First-principles data

Formula  Space group  Case  experiment  Theory  Remark  Result
orthorhombic MnCr2  Cmcm  biaxially strained by -1.6% in the (010) plane  -  HSE06  -  DOS near E_F (about ±0.2 eV) 0.694 states/eV per atom; total energy per atom referenced to zero strain 10.23 meV per atom; average in-plane stress (tensile positive) -9.698 GPa
ε-tricobalt nitride  -  under uniaxial strain of +0.75% in the [0001] direction  -  rMGGAC  -  DOS near E_F (about ±0.2 eV) 0.848 states/eV per atom; spin polarisation in the vicinity of the Fermi level -72.46 %; highest spin magnetic moment among all atomic sites 1.390 Bohr magnetons
tetragonal AlLa  I4/mmm  -  -  HSE06  -  DOS near E_F (about ±0.2 eV) 0.704 states/eV per atom
cubic Cr2Ta  Fd-3m  -  -  HSE06  -  DOS near E_F (about ±0.2 eV) 0.527 states/eV per atom
tetragonal MnSr2O2Cl2  I4/mmm  under uniaxial strain of +1.6% in the [001] direction  -  LDA  -  DOS near E_F (about ±0.2 eV) 0.340 states/eV per atom; spin polarisation in the vicinity of the Fermi level -73.39 %; highest spin magnetic moment among all atomic sites 3.799 Bohr magnetons
ScInSb2Te6  R3m  -  -  LAK  -  DOS near E_F (about ±0.2 eV) 0.194 states/eV per atom
Rh2Cu3  R-3m  -  -  HSE03  -  DOS near E_F (about ±0.2 eV) 0.675 states/eV per atom; Hill-averaged shear modulus G_H 81.29 GPa; Hill-averaged Young's modulus 211.6 GPa; c11 336.6 GPa; c12 115.3 GPa; c13 104.8 GPa
trigonal La2BaSe3  P-3m1  -  -  r2SCAN  -  DOS near E_F (about ±0.2 eV) 0.453 states/eV per atom; orientationally averaged unscreened plasma frequency 3.072 eV; in-plane Drude plasma frequency 3.359 eV; ω_p ∥ c 2.396 eV; direction-averaged resistivity scaling figure of merit (ρ_0λ) 27.48 10⁻¹⁶ Ω m²; ρλ figure of merit for basal-plane transport 22.57 10⁻¹⁶ Ω m²
orthorhombic ordered Hf0.25Ti0.75C  Cmmm  constrained to the NbTi3C4 lattice  -  PBEsol  -  DOS near E_F (about ±0.2 eV) 0.146 states/eV per atom
rhombohedral Sc2CdO  R3m  -  -  PBEsol  -  DOS near E_F (about ±0.2 eV) 0.643 states/eV per atom; avg. Fermi velocity v_F 2.647 10⁵ m/s; orientationally averaged unscreened plasma frequency 3.193 eV; in-plane Drude plasma frequency 3.730 eV; ω_p ∥ c 1.663 eV; direction-averaged resistivity scaling figure of merit (ρ_0λ) 17.04 10⁻¹⁶ Ω m²
monoclinic CSi7  Cm  -  -  LDA  -  DOS near E_F (about ±0.2 eV) 0.051 states/eV per atom
cubic WHf  Fd-3m  -  -  HISS+SOC  -  DOS near E_F (about ±0.2 eV) 0.712 states/eV per atom; avg. Fermi velocity v_F 6.272 10⁵ m/s
MgAgAs-type PtErSb  -  -  -  rVV10+U  -  DOS near E_F (about ±0.2 eV) 0.021 states/eV per atom; spin polarisation in the vicinity of the Fermi level -24.73 %; highest spin magnetic moment among all atomic sites 3.021 Bohr magnetons
trigonal Ga2PtRh3  P-3m1  -  -  HSE06  -  DOS near E_F (about ±0.2 eV) 0.373 states/eV per atom
monoclinic Si2Ge3C  Cm  -  -  HSE12s  -  DOS near E_F (about ±0.2 eV) 0.035 states/eV per atom
RuO2  P42/mnm  +1% uniaxial strain along [100]  unstrained RuO2 (P42/mnm): plasma energy = 5.22 eV (Drude term of Drude-Lorentz fit, bulk)  r2SCAN  -  DOS near E_F (about ±0.2 eV) 0.509 states/eV per atom; orientationally averaged unscreened plasma frequency 3.440 eV; direction-averaged resistivity scaling figure of merit (ρ_0λ) 13.75 10⁻¹⁶ Ω m²; total energy per atom referenced to zero strain 0.323 meV per atom; σ_uniaxial (tensile > 0) 0.998 GPa
Au2Ag3  R-3m  on the lattice of Ni2Ag3  -  PBEsol  -  DOS near E_F (about ±0.2 eV) 0.243 states/eV per atom
trigonal ordered Ba0.5Ca0.5CuAg  P-3m1  -  -  PBEsol  -  DOS near E_F (about ±0.2 eV) 0.353 states/eV per atom; orientationally averaged unscreened plasma frequency 4.174 eV; in-plane Drude plasma frequency 4.620 eV; direction-averaged resistivity scaling figure of merit (ρ_0λ) 20.02 10⁻¹⁶ Ω m²; ρλ figure of merit for basal-plane transport 16.78 10⁻¹⁶ Ω m²
monoclinic Bi2AuHgAs2  Pm  -  -  PBEsol  doubtful  DOS near E_F (about ±0.2 eV) 0.374 states/eV per atom
Ag2In2Se3S  Pm  +2% uniaxial strain along [010], other dimensions held  -  OFR2  -  DOS near E_F (about ±0.2 eV) 0.051 states/eV per atom; total energy per atom referenced to zero strain 2.395 meV per atom; σ_uniaxial (tensile > 0) 1.501 GPa
tetragonal Ru2CO  I4_1/amd  -  -  HSE06  -  DOS near E_F (about ±0.2 eV) 0.417 states/eV per atom
tetragonal platinum ditelluride  I4/mmm  -  -  LDA (VWN)  -  DOS near E_F (about ±0.2 eV) 0.692 states/eV per atom
tetragonal ordered Nb0.75Ta0.25Mo  P4/mmm  -  -  PBEsol  -  DOS near E_F (about ±0.2 eV) 0.573 states/eV per atom; Hill-averaged shear modulus G_H 88.03 GPa; Hill-averaged Young's modulus 234.9 GPa; c11 412.9 GPa; c12 147.6 GPa; c13 147.8 GPa
tetragonal Al3CuRh2W2  P4mm  -  -  LDA  -  DOS near E_F (about ±0.2 eV) 0.507 states/eV per atom
tetragonal Au4Pt  I4/m  biaxially strained by -1.5% in the (100) plane  -  HSE06  -  DOS near E_F (about ±0.2 eV) 0.264 states/eV per atom; total energy per atom referenced to zero strain 3.705 meV per atom; average in-plane stress (tensile positive) -2.285 GPa
WPt2Ni  I-4m2  on the lattice of TaPt2Ni  -  LDA  -  DOS near E_F (about ±0.2 eV) 0.685 states/eV per atom; avg. Fermi velocity v_F 3.878 10⁵ m/s; highest spin magnetic moment among all atomic sites 0.000 Bohr magnetons
rhombohedral IrLa  R-3m  -  -  WC  -  DOS near E_F (about ±0.2 eV) 0.906 states/eV per atom
Mo2Ru  Cmme  on the lattice of Mo2Ag  -  r2SCAN  -  DOS near E_F (about ±0.2 eV) 1.187 states/eV per atom; orientationally averaged unscreened plasma frequency 5.845 eV; direction-averaged resistivity scaling figure of merit (ρ_0λ) 7.091 10⁻¹⁶ Ω m²
tetragonal PdW8  I4/mmm  -  -  HSE06  -  DOS near E_F (about ±0.2 eV) 0.578 states/eV per atom
hexagonal PdNbS2  P-6m2  -  -  HSE06  -  DOS near E_F (about ±0.2 eV) 0.349 states/eV per atom; avg. Fermi velocity v_F 4.622 10⁵ m/s
tetragonal Rh3TiHf2  P4/mmm  -  -  SCAN+rVV10  -  DOS near E_F (about ±0.2 eV) 0.887 states/eV per atom
orthorhombic ZnAuNi2  Cmmm  -  -  LAK  doubtful: the average over energy may be far from the value at the Fermi level itself, and can even change the other way  DOS near E_F (about ±0.2 eV) 0.614 states/eV per atom